Crystal & Symmetry & System & experimental value & Method & Remark & Result \\
\hline
YIr$_{2}$Al$_{3}$ & P6/mmm, #191 & - & - & DFT-LDA & - & enthalpy of formation -0.8 eV per atom \\
Sc$_{3}$Se$_{2}$S & Immm, #71 & +2% uniaxial strain along [001], other dimensions held & - & HSE06 hybrid DFT & - & calculated band-gap energy 0.0 eV \\
Ta$_{3}$Cr & P4/mmm, #123 & on the lattice of Ta3W & - & OFR2 & doubtful: the cells may be in different spin or electronic states, so their differences needn't come from the stated change & electronic DOS in a window of about ±0.2 eV centered on the Fermi energy 1.324 states/eV per atom; avg. Fermi velocity v$_{F}$ 4.027 10⁵ m/s \\
aluminum arsenide & - & - & Poisson's ratio 0.3 (zincblende), microindentation hardness 500 kgf/mm², or 4.9 GPa (sphalerite), longitudinal speed of sound 5.7 km/s (approximate, derived from GaAs/AlAs superlattice line frequencies with elastic model, along growth axis, Raman folded acoustic phonons), Debye temperature 417 K (cubic, 300 K) & DFT (PBEsol) & - & Hill-averaged Poisson ratio 0.270; Vickers hardness (empirical model) 5.946 GPa; longitudinal wave velocity of the polycrystalline aggregate 5.815 km s⁻¹; transverse acoustic velocity v$_{T}$ in polycrystalline form 3.266 km s⁻¹; Debye temperature from elastic wave velocities 380.9 K \\
MgHfCoGa & F-43m, #216 & - & - & DFT (PBEsol) & - & enthalpy of formation -0.2 eV per atom \\
half-Heusler TiIrSb & - & -1.2% uniaxial strain along [110] & - & r2SCAN meta-GGA & - & mean atomic volume 19 Å³/atom \\
BaAu$_{2}$Sn$_{2}$ & P2$_{1}$/m, #11 & - & - & optB86b-vdW & doubtful & electronic DOS in a window of about ±0.2 eV centered on the Fermi energy 0.487 states/eV per atom \\
LaEuPo$_{2}$ & P4/mmm, #123 & +2.25% shear strain between [001] and [100] & - & DFT (PBEsol) & - & softest optical mode frequency at q = 0 (negative if unstable) 37.03 cm^-1 \\
KMgBN$_{2}$ & I-4m2, #119 & - & - & BLYP & - & mean atomic volume 20 Å³/atom \\
Pb$_{4}$Cd$_{2}$SnTe$_{7}$ & R3m, #160 & - & - & r2SCAN meta-GGA & - & mean atomic volume 32 Å³/atom \\
Cs$_{2}$GaScO$_{4}$ & P2/m, #10 & - & - & r2SCAN+D3(BJ) & - & calculated direct band gap 2.820 eV \\
Ag$_{2}$SbOF$_{5}$ & Imm2, #44 & - & - & HSE06 hybrid DFT & - & calculated direct band gap 3.100 eV \\
SnFBr & P4/nmm, #129 & - & - & HSE06 hybrid DFT & - & calculated band-gap energy 2.9 eV \\
CaLaCd$_{2}$ & Fm-3m, #225 & - & - & SevenNet-0 (machine-learned potential) & - & enthalpy of formation -0.4 eV per atom \\
In$_{3}$P$_{2}$As & P-3m1, #164 & +0.5% uniaxial strain along [0001] & - & DFT-LDA & - & calculated band-gap energy 0.0 eV \\
MgAg2GeSSe3 & Cm & - & - & DFT (PBEsol) & - & Debye temperature from elastic wave velocities 200.2 K \\
LuAlB$_{2}$O$_{6}$ & R-3, #148 & - & - & WC & - & calculated band-gap energy 5.7 eV \\
LaRhCo$_{2}$ & R-3m, #166 & - & - & DFT (PBEsol) & - & net spin moment 0.4 Bohr magnetons per atom \\
BaCuZnIn & R3m, #160 & - & - & PET-OMAD-S (machine-learned potential) & - & elastic constant C$_{44}$ 9.15 GPa; Hill-averaged Poisson ratio 0.357; longitudinal wave velocity of the polycrystalline aggregate 3.157 km s⁻¹; transverse acoustic velocity v$_{T}$ in polycrystalline form 1.490 km s⁻¹; Debye temperature from elastic wave velocities 169.7 K \\
Ca6Pb2NF & Fm-3m & - & - & B3PW91 & - & calculated band-gap energy 1.0 eV \\
Na$_{2}$WO$_{2}$F$_{4}$ & C2/m, #12 & - & - & vdW-DF2 & without LO-TO splitting & ω$_{max}$(Γ) 834 cm^-1 \\
HfNbRuZn & I4/mmm, #139 & - & - & HSE06 hybrid DFT & - & calculated band-gap energy 0.0 eV \\
ZrTi3C4 & Pm-3m & - & - & optB88-vdW & - & mean atomic volume 11 Å³/atom \\
GdTaSbO & P4/nmm & - & - & PBEsol+U & - & net spin moment 1.7 Bohr magnetons per atom \\